Computed values

amorphous Si43.5Al40.5Y16 oxide was studied in r2SCAN (remark: a learned potential made the glass), where its computed band gap Eg including band-tail states equals 4.63 eV. a-Mg0.45Al0.405Si0.145O1.348 was studied in HSE06 (remark: a learned potential made the glass), where its computed band gap Eg including band-tail states equals 4.93 eV. a-Si0.78Al0.22O1.89 was studied in HSE06 (remark: a learned potential made the glass), where its computed band gap Eg including band-tail states equals 6.30 eV. a-Ta0.45Al0.22La0.2Si0.13O2.015 was studied in HSE06 (remark: a learned potential made the glass), where its computed band gap Eg including band-tail states equals 4.99 eV. Within HSE06, a-Mg0.65Al0.35O1.175 (remark: a learned potential made the glass) is found to have a computed band gap Eg including band-tail states of 4.46 eV. Within HSE06, a-Si0.45Y0.36Ta0.19O1.915 (remark: a learned potential made the glass) is found to have a computed band gap Eg including band-tail states of 5.43 eV. Within r2SCAN, a-La0.4Si0.35Ta0.25OxNy (N/(N+O) = 0.4) (remark: a learned potential made the glass) is found to have a computed band gap Eg including band-tail states of 2.75 eV. Within HSE06, a-Si0.86Al0.14O1.93 (remark: a learned potential made the glass) is found to have a computed band gap Eg including band-tail states of 6.31 eV. a-Al0.405Mg0.36Si0.135Ti0.1O1.438 was studied in HSE06 (remark: a learned potential made the glass), where its computed band gap Eg including band-tail states equals 4.63 eV. Within HSE06, amorphous Al35Sr31Ta20Si14 oxide (remark: a learned potential made the glass) is found to have a computed band gap Eg including band-tail states of 5.41 eV. Within HSE06, a-Si0.35Mg0.34Al0.25Ti0.06OxNy (N/(N+O) = 0.4) (remark: a learned potential made the glass) is found to have a computed band gap Eg including band-tail states of 3.51 eV. Within HSE06, a-Si0.35Ta0.35La0.3OxNy (N/(N+O) = 0.4) (remark: a learned potential made the glass) is found to have a computed band gap Eg including band-tail states of 3.73 eV.